According to DFT-r2SCAN, Ni diffusion by exchange with a vacancy in cubic OsAl [Pm-3m] (on Al's site, paired with a vacancy of Al) (remark: not checked against measurements; an upper bound; activation energies built on it missed their lab check) has a migration barrier (in all three dimensions) of 4.04 eV and a top of the highest hop in which the guest moves (above the lowest guest-vacancy pair) of 1.83 eV. At the PBEsol on r2SCAN geometries level, vanadium hopping between interstitial positions in orthorhombic TiSi2 [Fddd] (axes a < b < c) (remark: not checked against measurements) shows a migration barrier (in all three dimensions) of 0.64 eV and a solution energy at the highest saddle (against bulk V) of 3.38 eV.